Simulation summary

| crystal | space group | system | functional | remark | result |
|---|---|---|---|---|---|
| corundum (Al$_2$O$_3$) | - | Co in an interstitial position (Co$_{\mathrm{i}}$), M$_{tot}$ = 1 μ_B at q = 0, M$_{tot}$ = 0 μ_B at q = -1 | HISS | one charge is never the lowest (negative U); a lower electronic state was found; one vibration describes it poorly; such values missed their lab check | mean number of phonons emitted (Huang–Rhys factor) on relaxing in charge state 0 from the charge -1 geometry 53; 1D effective phonon energy ħΩ, charge 0, 0/-1 CCD 33 meV; mean number of phonons emitted (Huang–Rhys factor) on relaxing in charge state -1 from the charge 0 geometry 57; 1D effective phonon energy ħΩ, charge -1, 0/-1 CCD 35 meV; luminescence band width at 0 K for capture of a hole by the defect with charge -1 0.55 eV |
| α-quartz SiO2 | P3221 | interstitial Ir, net spin 0 μB at charge -1 and 1 μB at charge -2, in a metastable form at charge -2 | DD-r²SCAN | one vibration describes it poorly; from an extrapolated curve; such values missed their lab check | mean number of phonons emitted (Huang–Rhys factor) on relaxing in charge state -2 from the charge -1 geometry 110 |
| diamond cubic Si | Fd-3m | vacancy of Si next to interstitial O, net spin 1 μB at charge +1 and 0 μB at charge 0 | HSE06 | a lower electronic state was found; one vibration describes it poorly; from an extrapolated curve; such values missed their lab check | mean number of phonons emitted (Huang–Rhys factor) on relaxing in charge state +1 from the charge 0 geometry 40 |
| monoclinic HfO$_2$ | P2$_1$/c, #14 | Hf vacancy defect (v$_{\mathrm{Hf}}$), net magnetization 1 μB (q = -1), 0 μB (q = -2), metastable geometry for q = -2 | DD-r²SCAN | one charge is never the lowest (negative U); one vibration describes it poorly; such values missed their lab check | mean number of phonons emitted (Huang–Rhys factor) on relaxing in charge state -1 from the charge -2 geometry 82; 1D effective phonon energy ħΩ, charge -1, -1/-2 CCD 19 meV; mean number of phonons emitted (Huang–Rhys factor) on relaxing in charge state -2 from the charge -1 geometry 61; 1D effective phonon energy ħΩ, charge -2, -1/-2 CCD 30 meV; emission FWHM at 0 K for electron capture in charge state -1 0.48 eV |
| periclase (MgO) | - | P dopant on an O site (P$_{\mathrm{O}}$), M$_{tot}$ = 0 μ_B at q = +5, M$_{tot}$ = 1 μ_B at q = +4 | HISS | it has rearranged away from the named sites; one charge is never the lowest (negative U); an unsure charge correction; one vibration describes it poorly; such values missed their lab check | mean number of phonons emitted (Huang–Rhys factor) on relaxing in charge state +5 from the charge +4 geometry 53; 1D effective phonon energy ħΩ, charge +5, +5/+4 CCD 65 meV; mean number of phonons emitted (Huang–Rhys factor) on relaxing in charge state +4 from the charge +5 geometry 66; 1D effective phonon energy ħΩ, charge +4, +5/+4 CCD 30 meV |
| wurtzite GaN | P63mc | Ge on N's site, net spin 2 μB at charge +3 and 3 μB at charge +2 | HISS | one charge is never the lowest (negative U); the same atoms are lower as another defect; the spin is unsure; a lower electronic state was found; one vibration describes it poorly; such values missed their lab check | mean number of phonons emitted (Huang–Rhys factor) on relaxing in charge state +3 from the charge +2 geometry 28; 1D effective phonon energy ħΩ, charge +3, +3/+2 CCD 34 meV; mean number of phonons emitted (Huang–Rhys factor) on relaxing in charge state +2 from the charge +3 geometry 81; 1D effective phonon energy ħΩ, charge +2, +3/+2 CCD 32 meV; emission FWHM at 0 K for electron capture in charge state +3 0.38 eV |
| diamond-cubic Ge | Fd$\bar{3}$m, #227 | native Ge interstitial (Ge$_{\mathrm{i}}$), M$_{tot}$ = 0 μ_B at q = +2, M$_{tot}$ = 1 μ_B at q = +1 | HSE06 | one charge is never the lowest (negative U); one vibration describes it poorly; from an extrapolated curve; such values missed their lab check | mean number of phonons emitted (Huang–Rhys factor) on relaxing in charge state +1 from the charge +2 geometry 44 |
| InGaZnO$_4$ | P2/m, #10 | P dopant on an O site (P$_{\mathrm{O}}$), ordered cation arrangement, at the O site with 3 In and 1 Zn nearest neighbours, mean distance 2.12 Å, net magnetization 0 μB in charge state +7 and 1 μB in charge state +6, metastable structure in charge state +7 | DD-r²SCAN | it has rearranged away from the named sites; one charge is never the lowest (negative U); an unsure charge correction; one vibration describes it poorly; from an extrapolated curve; such values missed their lab check | mean number of phonons emitted (Huang–Rhys factor) on relaxing in charge state +6 from the charge +7 geometry 94 |
| monoclinic ZrO$_2$ | P2$_1$/c, #14 | S dopant on an O site (S$_{\mathrm{O}}$), O site with Zr coordination number 3 and average bond distance 2.09 Å, supercell moment 0 μB for charge +6, 1 μB for charge +5, metastable atomic arrangement for charge +6 | HSE06 | it has rearranged away from the named sites; one charge is never the lowest (negative U); an unsure charge correction; one vibration describes it poorly; such values missed their lab check | mean number of phonons emitted (Huang–Rhys factor) on relaxing in charge state +6 from the charge +5 geometry 79; 1D effective phonon energy ħΩ, charge +6, +6/+5 CCD 38 meV; mean number of phonons emitted (Huang–Rhys factor) on relaxing in charge state +5 from the charge +6 geometry 51; 1D effective phonon energy ħΩ, charge +5, +6/+5 CCD 41 meV |